DFT results

Q: What does r2SCAN give for ZrIr2Cu [#123]?
A: The formation enthalpy is -0.61 eV/atom.

Task: estimate the PBEsol result for Mg2SeS [Pmc21] (1 + 1 superlattice) (remark: doubtful).
Answer: m_h* (harmonic average over directions) 0.656 m_0

Q: What does PET-OMat-S (machine-learned potential) give for Sc4As2BiSb [#166] (superlattice with 1/1 periodicity)?
A: The G_Hill is 35.85 GPa, the VRH Young's modulus is 92.01 GPa, the elastic stiffness coefficient c11 is 111.5 GPa, the elastic stiffness coefficient c12 is 40.67 GPa, the elastic stiffness coefficient c13 is 56.48 GPa and the elastic stiffness coefficient c33 is 107.7 GPa.

Q: What does r2SCAN give for VWC2 [#44]?
A: The computed bandgap energy is 0.00 eV.

Task: estimate the r2SCAN+rVV10 result for MnSnNi6 [P4/mmm] (2 + 2 superlattice).
Answer: magnetic moment per atom 0.72 μ_B/atom

Task: estimate the r2SCAN result for Zr2CoNiGe2 [#26] (superlattice with 1/1 periodicity).
Answer: cell volume per atom 15.4 Å³ per atom

Q: What does PBEsol give for ScCo3B2 [#191]?
A: The D(E) averaged from about 0.4 eV below to about 0.4 eV above E_F is 0.610 states/eV per atom.

Task: estimate the r2SCAN result for HfTiWAl2Ga [#10] (superlattice with 2/2 periodicity).
Answer: mass density 8.878 g/cm³, average nearest-neighbor distance 2.724 angstrom, unit-cell edge length a 5.242 angstrom, lattice parameter b 5.186 angstrom, unit-cell parameter c 7.348 angstrom and β (conventional cell) 91.34 degrees